r2SCAN run on amorphous In-Ga-Zn oxide (In:Ga:Zn = 4:2:3), Zn atom (bonded to 4 O; 3.95 Å from the defect) at interstitial H (charge -1; as H on metal; nearest metals In at 1.9 Å, In at 1.9 Å, Zn at 3.5 Å, Zn at 3.5 Å and In at 3.6 Å) (remark: such values missed their lab check; a learned potential made the glass; usually not the lowest form at this charge; includes a lasting rearrangement of the glass) finished: nuclear quadrupole coupling constant C_Q of ⁶⁷Zn = -24.3 MHz, electric field gradient asymmetry parameter = 0.62
r2SCAN run on amorphous InGaZnO4 generated with a cooling rate of 270 K/ps, Zn atom (bonded to 4 O; 2.38 Å from the defect) at interstitial H (charge +1; as a hydroxyl; nearest metals Ga at 2.4 Å, Zn at 2.4 Å, Zn at 2.6 Å, Zn at 2.9 Å and Zn at 3.2 Å) (remark: such values missed their lab check; a learned potential made the glass) finished: nuclear quadrupole coupling constant C_Q of ⁶⁷Zn = -20.4 MHz, electric field gradient asymmetry parameter = 0.55
LAK on r2SCAN geometries run on amorphous In-Zn oxide (In:Zn = 1:1), Zn atom (bonded to 4 O; 3.04 Å from the defect) at an O vacancy (charge +2; the missing O was bonded to 4 In; nearest metals In at 2.1 Å, In at 2.3 Å, In at 2.6 Å, In at 2.7 Å and Zn at 3.0 Å) (remark: such values missed their lab check; a learned potential made the glass; includes a lasting rearrangement of the glass) finished: nuclear quadrupole coupling constant C_Q of ⁶⁷Zn = 14.3 MHz
LAK on r2SCAN geometries run on amorphous In-Zn-O with In:Zn = 1:3, Zn atom (bonded to 4 O at 1.94 to 2.05 Å), defect-free, melt-quenched sample 4 (remark: such values missed their lab check; a learned potential made the glass) finished: nuclear quadrupole coupling constant C_Q of ⁶⁷Zn = 22.2 MHz
LAK on r2SCAN geometries run on amorphous Ga-Zn oxide (Ga:Zn = 1:5), Zn atom (bonded to 4 O at 1.94 to 2.04 Å), defect-free, quenched sample 1 (remark: such values missed their lab check; a learned potential made the glass) finished: nuclear quadrupole coupling constant C_Q of ⁶⁷Zn = 13.0 MHz
HSE06 on r2SCAN geometries run on a-InGaZnO (In:Ga:Zn = 1:3:6), Zn atom (with a share of the trapped electrons; neighbours O at 1.99, 2.13 and 2.22 Å; nearest metal Zn at 2.51 Å; 2.69 Å from the defect) at interstitial H (charge -1; as a hydroxyl; nearest metals Zn at 2.5 Å, Zn at 2.6 Å, Zn at 2.7 Å, Ga at 2.8 Å and Ga at 2.8 Å) (remark: such values missed their lab check; a learned potential made the glass; metals trap two of the electrons, and in HSE06 such forms are almost never as stable as charge +1) finished: nuclear quadrupole coupling constant C_Q of ⁶⁷Zn = 29.1 MHz, electric field gradient asymmetry parameter = 0.66
HSE06 on r2SCAN geometries run on a-InGaZnO (In:Ga:Zn = 1:3:2), Zn atom (bonded to 4 O; 3.99 Å from the defect) at an O vacancy holding one H (charge -1; as H on metal; the missing O was bonded to 3 Ga and 1 Zn; nearest metals Ga at 2.0 Å, Ga at 2.2 Å, Ga at 2.4 Å, Zn at 2.4 Å and Ga at 3.0 Å) (remark: such values missed their lab check; a learned potential made the glass; it may ionize in a larger cell; metals trap two of the electrons, and in HSE06 such forms are almost never as stable as charge +1; includes a lasting rearrangement of the glass) finished: nuclear quadrupole coupling constant C_Q of ⁶⁷Zn = 24.1 MHz
HSE06 on r2SCAN geometries run on a-InGaZnO (In:Ga:Zn = 2:1:2), Zn atom (bonded to 4 O; to 5 O without the defect; 3.98 Å from the defect) at an O vacancy holding two H (charge 0; as two H on metals; the missing O was bonded to 2 In and 2 Zn; nearest metals In at 2.2 Å, In at 2.2 Å, Zn at 2.6 Å, Zn at 3.1 Å and In at 3.7 Å) (remark: such values missed their lab check; a learned potential made the glass) finished: nuclear quadrupole coupling constant C_Q of ⁶⁷Zn = 29.0 MHz
r2SCAN run on amorphous In-Ga-Zn oxide (In:Ga:Zn = 1:1:2), Zn atom (bonded to 4 O; 3.90 Å from the defect) at interstitial H (charge -1; as a hydroxyl; nearest metals Zn at 2.5 Å, Zn at 2.6 Å, Ga at 2.9 Å, In at 3.4 Å and Ga at 3.5 Å) (remark: such values missed their lab check; a learned potential made the glass; metals trap two of the electrons, and in HSE06 such forms are almost never as stable as charge +1) finished: nuclear quadrupole coupling constant C_Q of ⁶⁷Zn = 23.3 MHz, electric field gradient asymmetry parameter = 0.62
HSE06 on r2SCAN geometries run on a-InGaZnO (In:Ga:Zn = 3:2:1), Zn atom (bonded to 4 O; 3.85 Å from the defect) at an O vacancy (charge 0; the missing O was bonded to 2 In and 2 Ga; nearest metals In at 2.1 Å, In at 2.1 Å, Ga at 2.1 Å, Ga at 2.4 Å and In at 3.5 Å) (remark: such values missed their lab check; a learned potential made the glass) finished: nuclear quadrupole coupling constant C_Q of ⁶⁷Zn = 21.0 MHz
LAK on r2SCAN geometries run on amorphous In-Ga-Zn oxide (In:Ga:Zn = 5:1:6), Zn atom (bonded to 3 O and 1 H; to 4 O without the defect; 1.72 Å from the defect) at interstitial H (charge -1; as H on metal; nearest metals Zn at 1.7 Å, Zn at 1.7 Å, Ga at 2.8 Å, Zn at 3.0 Å and In at 3.1 Å) (remark: such values missed their lab check; a learned potential made the glass; usually not the lowest form at this charge) finished: nuclear quadrupole coupling constant C_Q of ⁶⁷Zn = 18.8 MHz
LAK on r2SCAN geometries run on amorphous In-Zn-O with In:Zn = 1:5, Zn atom (bonded to 4 O; 3.21 Å from the defect) at an O vacancy (charge +2; the missing O was bonded to 4 Zn; nearest metals Zn at 1.7 Å, Zn at 2.1 Å, Zn at 2.9 Å, Zn at 2.9 Å and Zn at 3.0 Å) (remark: such values missed their lab check; a learned potential made the glass) finished: nuclear quadrupole coupling constant C_Q of ⁶⁷Zn = 21.0 MHz
r2SCAN with semicore states run on a-InGaZnO (In:Ga:Zn = 1:1:4), Zn atom (bonded to 4 O at 1.89 to 2.03 Å), defect-free, melt-quenched sample 4 (remark: such values missed their lab check; a learned potential made the glass; the sign means little, as η is near 1) finished: nuclear quadrupole coupling constant C_Q of ⁶⁷Zn = -22.4 MHz